Simulation summary

At the one-shot HSE06 on r²SCAN+rVV10 orbitals and geometries level, a free-standing (100) film of 6 cation layers cut from monoclinic (P21/c) HfO2 (with 1 H2O taken up on each face per 27 Å² cell) (remark: not checked against measurements; sensitive to the arrangement of H; the k-mesh can miss a band edge) shows an ionization energy averaged over both surfaces of 7.71 eV, an average electron affinity (EA) of the top and bottom surfaces of 1.81 eV and a computed band-gap energy (counting any surface states) of 5.90 eV. According to HSE06, a substitutional N impurity at the O site in alpha-Al2O3 in R-3c, No. 167 (charge +2, spin 1/2, about C1 symmetry, nucleus: O with 4 Al at 1.88 to 2.08 Å, 2.52 Å from the atom with the most spin) has a local p-channel spin population (PAW-sphere projection) of 0.038 electrons. According to r²SCAN+rVV10, H2O on GaN(0001) carrying F at a 3:4 ratio to the top Ga atoms (molecular adsorbate, areal density 0.95 nm⁻²) (remark: the slab has an unscreened polarization field; a bond of the surface opens) has a d_min(O_ads-Ga_surf) of 1.93 Å, a shortest O-H···F hydrogen bond length, from adsorbate H to acceptor F of 1.72 Å and a largest O-H bond length change upon adsorption of 0.029 Å. At the ωB97M-V//ωB97X-D3(BJ) level, dissociative electron attachment to gas-phase HfHCl3 yielding Cl⁻ and HfHCl2 (remark: not checked against measurements) shows a 0 K thermochemical limit for the reaction of 1.82 eV. According to transition-state theory on optB88-vdW//r²SCAN+rVV10, the reaction O-H* + HfCp(NMe2)3 → O-Hf(C5H5)(NMe2)2* + HNMe2 (HfCp(NMe2)3 = (cyclopentadienyl)tris(dimethylamido)hafnium) on a-SiO2 with a surface OH coverage of 4.1 per nm² (1.45 nm² slab cell, gas phase at 10 Pa) (remark: r2SCAN+rVV10 missed its lab check on sticking probabilities; one patch of a glass that a learned potential made; the slab has a lower form) has a log10 of the reverse rate constant in s⁻¹ at 250 °C of 9.4 and a lg of the reactive collision probability at the surface at 250 °C of 0.0. At the transition-state theory on r²SCAN+rVV10 level, the reaction NH2* + butanal → N=C4H8* + H2O on amorphous Si3N4 with 4.3 NH2 and 4.3 NH per 100 Å² of surface (1.16 nm² slab cell, gas phase at 10 Pa) (remark: this method missed its lab check on sticking probabilities; its edge-sharing tetrahedra may be unusually reactive; one patch of a glass that a learned potential made; the slab has a lower form; with estimated vibrations) shows a log10 of the pre-exponential factor for the reaction from the adsorbed state in s⁻¹ at 250 °C of 11.2 and a log10 of the first-order rate constant for reaction of the adsorbed species, in s⁻¹, at 250 °C of -3.0. According to RPBE//rev-vdW-DF2, *MoCl5 → *MoCl4 + *Cl on Mo5Si3(110) (Si-terminated) (remark: this method puts whole depositions too far uphill; a bond is so stretched that an adsorbate may be little more than its pieces) has a surface reaction energy ΔE, each adsorbate in its own cell of -1.17 eV. At the LAK ΔSCF on r²SCAN geometries level, a Ta atom (bonded to 4 N at 2.12 to 2.25 Å and 1 O at 2.28 Å; in the electrode's outer plane) in a stack of TaN(001)/m-HfO2(001)/TaN(001) stack (remark: atoms' shifts narrowly missed their lab check; one small model of the interface; the stack has a lower, rebuilt form) shows an EB^F(Ta 4f, solid) − EB^V(Ta 4f, TaF5 gas) of -12.05 eV and a ΔBE (Ta 4f, vs. electrode-interior mean) of -0.18 eV.